With optPBE-vdW, we obtain for YScCuS2Te2O14 in P1 (remark: doubtful: it includes the strain energy of another functional's geometry) an enthalpy of mixing ΔH_mix from the P-1 end members Y2CuS2Te2O14 and Sc2CuS2Te2O14 of 18.20 meV atom⁻¹.